Simulation summary

Within PBE0-D3(BJ) on r2SCAN+rVV10 geometries, one HF molecule in GeO2 in the amorphous state (at the bottleneck of one simulation cell, centered 3.02 Å from the nearest atom of the unperturbed glass, shortest guest–host contact H···O 2.35 Å) (remark: not checked against measurements; a learned potential made the glass; a lower path may be missing) is found to have a permeation barrier (highest point on the lowest-barrier path through the glass, relative to the free gas) of -0.22 eV and a migration energy Em (deepest site to the peak of the lowest-barrier path across the glass) of 0.33 eV.

an adsorbed Pd2 cluster on the basal plane of monolayer 1T-SnS2 (most stable of the structures adsorbed flat) was studied in r2SCAN+rVV10 (remark: the flat form isn't level), where its shortest Pd-Pd distance in the cluster equals 2.64 Å, its shortest bond length to surface S equals 2.27 Å, its net Bader charge of the cluster equals 0.27 e, its cluster-projected net spin moment, Hirshfeld scheme equals 0.0 μB and its binding energy of the cluster to the surface, relative to the free cluster in the same frozen geometry (positive if bound) equals 5.12 eV.

interstitial Zr in amorphous Ta4N (inserted into the largest voids, then relaxed, average over sites) was studied in RPBE on r2SCAN geometries (remark: the same calculation in r2SCAN missed its lab check; a learned potential made the glass; single hops understate the barrier to diffusion), where its single-hop diffusion barrier, easiest hop equals 2.23 eV and its E_sol at the TS of the minimum-barrier hop (vs. bulk Zr) equals 2.59 eV.

Within RPBE//r2SCAN+rVV10, the reaction MoOCl4 → MoOCl3* + Cl* (dissociative adsorption) on clean aluminum (111) surface (slab model with a 1.10 nm² lateral cell) (remark: not checked against measurements) is found to have an adsorption energy before reaction, E(adsorbed) − E(separated) of -1.71 eV.

Ti_6 supported on CH3-passivated Si(111), every top-layer Si atom capped by a single CH3 (lowest-energy isomer identified, without surface reaction) was studied in rev-vdW-DF2 (remark: the same calculation in r2SCAN+rVV10 missed its lab check; may include a change of the surface itself; includes a change of depth between the clusters; rests on an intact structure that is metastable against reacting with the surface), where its fragmentation energy, N → 4 + 2 atoms, both fragments adsorbed equals 3.79 eV.

one tungsten atom on an unsupported, defect-free monolayer of 1T-PtSe2 was studied in r2SCAN+rVV10 (remark: not checked against measurements; at its deepest site the atom has taken the place of one Pt, which it pushed off), where its activation energy for penetration of the sheet from its lowest-energy site equals 1.06 eV.

An O atom (bonded to 1 In and 2 Ga; 3.77 Å from the defect) at an O vacancy holding two H (charge 0; as two H on metals; the missing O was bonded to 2 Ga and 1 Zn; nearest metals Zn at 1.7 Å, Ga at 1.9 Å, Ga at 2.1 Å, Ga at 3.1 Å and Zn at 3.3 Å) in amorphous In-Ga-Zn oxide (In:Ga:Zn = 1:2:1) was studied in DFT-r2SCAN (remark: not checked against measurements; a learned potential made the glass; with the core hole its sign may differ), where its initial-state chemical shift of the O 1s binding energy from its mean in the defect-free film equals -0.51 eV and its O 1s binding energy shift without final-state effects, relative to the same atom in the absence of the defect equals -0.06 eV.

a near-interface Ge DB (three Ge back bonds) with extra H in GeO2/Ge(001) (1.4 Å deep in Ge, measured from interface 2) was studied in DFT-HSE06 (remark: one site in one model; a lower structure may be missing; not checked against measurements), where its passivation energy relative to H2 molecules (negative if exothermic) with the Fermi level at Ge midgap equals -0.34 eV.

The reaction Zr(OCH3)3* + F* + CH3OH(g) → Zr(OCH3)4* + HF(g) at a top Zr atom (originally bonded to 6 F; already out on the surface, 6.4 Å from its lattice site) on F-covered monoclinic ZrO2(-111), 18.0 F atoms/nm² (restructured surface, 1.33 nm² supercell) was studied in ωB97M-V//r2SCAN+rVV10 (remark: not checked against measurements; includes a rearrangement of the surface; the surface has many rebuilt forms, and lower ones may exist; the surface is metastable, as it has a lower form), where its ligand-uptake reaction energy equals 0.24 eV.

The reaction H(surface) + HBr(g) → Br(surface) + H2(g) on H-passivated 4H-SiC(000-1), one H per surface C, after H→Br exchange of 1.0 atoms per nm² (periodic surface cell, 0.98 nm² in area) was studied in HSE06//r2SCAN+rVV10 (remark: r2SCAN+rVV10 missed its lab check on metals; on the hexagonally stacked one of this polytype's two terraces), where its mean differential reaction energy over the range from zero to this coverage equals 0.77 eV.

Ca and Ge co-doped wurtzite GaN (12.5% and 12.5% of cation sites, respectively) (zero stress, one Ga36Ca6Ge6N48 special quasirandom structure (SQS)) was studied in r2SCAN+rVV10, where its ρ equals 5.581 g/cc, its effective IR-active phonon frequency for E ⊥ c equals 514 cm-1 and its effective polar phonon frequency along the c axis equals 498 cm-1.

The reaction O-SiH2(NEt2)* + H2O2 → O-SiH2(OOH)* + HNEt2 (co-reactant's ligand exchange; following O-H* + SiH2(NEt2)2 → O-SiH2(NEt2)* + HNEt2; the grafted Si is bonded to one O of the surface) on α-cristobalite SiO2(101) at a hydroxyl coverage of 4.9 nm⁻² (one OH per silanol Si) (simulation box cross-sectional area: 1.63 nm2) was studied in rev-vdW-DF2//r2SCAN+rVV10 (remark: not checked against measurements), where its E(pre-reaction complex) − E(surface) − E(gas-phase reactant) equals -0.58 eV and its reaction energy from separated reactants to separated products at the most favorable site found equals -0.35 eV.

gas-phase ligand exchange between TiF4 and BBr3 to form TiBrF3 and BBr2F was studied in ωB97X-D3(BJ), where its activation entropy ΔS‡ at 298 K and 1 bar for the singlet pathway from isolated reactants equals -143.8 J/(mol K) and its ZPE correction to the singlet barrier height measured from the isolated reactants equals 0.6 kJ mol⁻¹.

Beryllium replacing indium complexed with a phosphorus vacancy in zinc-blende indium(III) phosphide (No. 216) (charge 0, Cs symmetry, local vibrational mode: the 2nd highest of 9) was studied in PBEsol at r2SCAN's lattice, where its harmonic frequency calculated in the 64-atom host supercell with one k-point equals 547 cm-1.

Within LAK ΔSCF on r2SCAN geometries, an In atom (with a share of the trapped electrons; neighbours O at 2.12, 2.17, 2.27 and 2.31 Å; nearest metal Zn at 2.85 Å; 1.68 Å from the defect) at an O vacancy (charge 0; the missing O was bonded to 1 In and 3 Zn; nearest metals In at 1.7 Å, Zn at 1.8 Å, Zn at 2.1 Å, Zn at 2.5 Å and In at 3.3 Å) in amorphous In-Zn-O with In:Zn = 1:3 (remark: not checked against measurements; a learned potential made the glass; it may ionize in a larger cell) is found to have a XPS chemical shift ΔEb of the In 3d level relative to its mean in the defect-free film of -0.88 eV.

Within HISS, interstitial O near the interface of Al2O3 on 4H-SiC(0001) (0.5 Å into the amorphous Al2O3 from interface 2, the C face, (000-1), of 4H-SiC against Al2O3, bonded to 3 Al at charge 0, bonded to 4 Al at charge -2, Fermi level at the VBM of 4H-SiC, against O2 molecules) (remark: one site in one model; includes a wider rearrangement of the stack; the defect moves or rebonds away from this site; not converged with the cell's size; not checked against measurements) is found to have a formation energy (q = 0) of -2.57 eV.

Indium replacing gallium complexed with manganese replacing gallium in wurtzite gallium(III) nitride (charge +2, spin 1, about C1 symmetry, nucleus: In with 4 N at 2.08 to 2.18 Å, part of the defect, 3.25 Å from the atom with the most spin) was studied in r2SCAN on HSE06 geometries (remark: the isotropic part lacks core polarization), where its Fermi contact hyperfine parameter a of ¹¹⁵In equals 45.1 MHz and its ¹¹⁵In anisotropic HF coupling A_aniso (A∥ = A_iso + 2A_aniso) equals 3.59 MHz.

Within r2SCAN-D4/SMD//B3LYP-D4, Ge–O bond cleavage in Ge(OGeH3)(OH)2-OGeH3 (a cluster model of GeO2) by HF together with H3O⁺ in aqueous solution (reactants plus 3 explicit H2O, preformed etchant complex conc. 1 M, associative mechanism) (remark: this method missed its lab check) is found to have a Gibbs free energy of activation ΔG‡ at 25 °C for the greatest climb from the reactants or any previously reached minimum of 28.1 kJ mol⁻¹ and a log10 k (Eyring, per bond, k in s⁻¹, 25 °C, 1 M preassociated etchant) of 7.9.

Within DFT-HSE06, vanadium (V, which isn't a vacancy) on La's site in hexagonal La2O3 (P-3m1) (charge +1, spin 1/2, about Cs symmetry, nucleus: O with 1 V at 1.86 Å and 3 La at 2.56 to 2.62 Å, 1.86 Å from the atom with the most spin) is found to have a smallest-magnitude principal value of the ¹⁷O hyperfine tensor of 8.37 MHz, a ¹⁷O HFC principal value Aii (second largest in magnitude) of 9.46 MHz, a largest-magnitude principal value of the ¹⁷O hyperfine tensor of -19.3 MHz and a core spin-polarisation contribution to A_iso(¹⁷O) of 4.52 MHz.

Within DFT-HSE06, the F_O defect in a-In-Ga-Zn-O with a cation ratio of In:Ga:Zn = 2:3:1 (site-averaged) (remark: a learned potential made the glass; not checked against measurements; some of the neutral vacancies are shallow in r2SCAN, and may ionise in a larger cell) is found to have a Fermi level, counted upwards from the conduction band minimum, at which the ion takes two electrons and parts into a neutral O vacancy and a distant ion (charge +1) of 0.43 eV.

Within HSE06 on r2SCAN geometries, an O atom (bonded to 4 In at 2.11 to 2.24 Å) (the lower in coupling of 2 such) in amorphous In-Zn-O with In:Zn = 2:1 (no defects, quench #7) (remark: such values missed their lab check; a learned potential made the glass) is found to have a ¹⁷O quadrupolar coupling constant C_Q of 1.59 MHz.

the reaction Hf(CH3)(Cp)* → Hf(CH3)* + (Cp)* on Si-terminated HfSi(210) (axes b < c < a) was studied in RPBE//rev-vdW-DF2 (remark: the saddle has no imaginary mode on a rigid slab; the barrier may be too low, as DFT didn't follow the whole path; a much lower path may exist; DFT didn't follow the whole path), where its transition-state energy relative to the adsorbed reactant equals 2.43 eV.

the bimolecular gas-phase insertion step SiF2 + ZrF4 → Zr(SiF3)F3 was studied in ωB97M-V//ωB97X-D3(BJ) (remark: this method missed its lab check on transition metals' reaction enthalpies; a species has a lower isomer), where its ΔH_rxn at 298 K equals -40.3 kJ mol⁻¹, its reaction Gibbs energy ΔrG at 100 °C and 1 bar equals 17.1 kJ mol⁻¹, its reaction Gibbs energy ΔrG at 200 °C and 1 bar equals 33.7 kJ mol⁻¹, its reaction Gibbs energy ΔrG at 300 °C and 1 bar equals 50.2 kJ mol⁻¹ and its reaction Gibbs energy ΔrG at 400 °C and 1 bar equals 66.8 kJ mol⁻¹.

Within optB88-vdW//rev-vdW-DF2, the reaction SiH3Cl* → SiH2Cl* + H* on Si-terminated C54-TiSi2(111) precovered with 4.4 CH3CH(CH3)O per nm² (1.36 nm² cell) (remark: the same calculation in rev-vdW-DF2 missed its lab check on clean surfaces' barriers; the surface itself rearranges; the layer rearranges into a lower form than its reference; an adsorbed state may be short-lived; the layer has a lower arrangement that the search missed; counts from the reactant's rearranged layer; the top may be too high, as its layer is in a higher form than the reactant's; the search may have missed a lower arrangement of the layer) is found to have a transition-state energy relative to the adsorbed reactant of 0.64 eV.